DFT results

compound, symmetry, system, method, workfunction [eV]
LaY₂Ge₄(110) slab, "Immm, #71", -, r2SCAN, 3.62
Y₂B₃C₂(111) slab, "Cmmm, #65", -, r2SCAN, 2.87
Ti₃NbC(010) slab, "C2/m, #12", -, r2SCAN, 4.05
CrFe2As6, P2/m, (013) surface, r2SCAN, 4.96
YPt7Al2, I4/mmm, (112) surface, r²SCAN+rVV10, 4.69
Ti₂Re(01-12) slab, "P-3m1, #164", -, r2SCAN, 3.97
TaSb₂(10-1) slab, "C2/m, #12", -, r2SCAN, 4.86
Hf₂NiGa₃(21-31) slab, "R-3m, #166", spin-unpolarized, PBEsol, 3.98
HfCuGeAs(102) slab, "P4/nmm, #129", -, r2SCAN, 4.17
Sc3Cu, Pnma, (100) surface, r2SCAN, 2.62
In₃Sb₂Te(010) slab, "Immm, #71", -, r²SCAN+rVV10, 4.58
LaMg₄Ag₂(211) slab, "P4₂/mnm, #136", -, r2SCAN, 3.67